Computed values

* HfWO5 (hafnium tungsten oxide) (#6): r2SCAN meta-GGA (remark: doubtful: it includes the strain energy of another functional's geometry) ΔH_f -2.9 eV per atom
* ThCr2Si2 (thorium chromium silicide) (#139): GGA-PBEsol ΔH_f -0.5 eV per atom
* F3Sb (#225): WC ΔH_f -2.1 eV per atom [experimental value: F3Sb (Ama2): formation enthalpy = -916 kJ/mol (298 K)]
* intermetallic Nb2W2Mo3 (#160): GGA-PBEsol ΔH_f 0.3 eV per atom
* PdNiGe (P3m1): GGA-PBE ΔH_f -0.3 eV per atom
* auricupride (AuCu3): GGA-PBEsol ΔH_f 0.0 eV per atom [experimental value: formation enthalpy = -26.8 kJ/mol (L12)]
* TaBGe2 (P3m1): GGA-PBEsol ΔH_f 0.3 eV per atom
* Sc3AlO6 (scandium aluminum oxide) (#146): GGA-PBEsol (remark: doubtful: it includes the strain energy of another functional's geometry) ΔH_f -3.4 eV per atom
* MnVO4 (manganese vanadium oxide) (#65): r2SCAN meta-GGA (remark: doubtful: it includes the strain energy of another functional's geometry) ΔH_f -2.4 eV per atom
* HfSSe (#164), 38% unlike-species pairs, P-3m1 ordering: PBE+D3(BJ) ΔH_f -1.5 eV per atom
* InGaAlP3 (indium gallium aluminum phosphide) (#156): GGA-PBE ΔH_f -0.4 eV per atom
* rock-salt GeS (#225): optB88-vdW ΔH_f -0.4 eV per atom [experimental value: GeS (Pnma): formation enthalpy = -69 kJ/mol, or -0.358 eV/atom (298 K)]
* GeSi11 (#156): r2SCAN+SOC ΔH_f 0.0 eV per atom
* BaGeSb2Zn (#187): DFT-LDA ΔH_f -0.2 eV per atom
* Ge3Pd6Si3Zr (#187): GGA-PBEsol ΔH_f -0.5 eV per atom
* ordered MgS0.5Se0.5 (#8): SCAN (remark: doubtful: it includes the strain energy of another functional's geometry) ΔH_f -1.6 eV per atom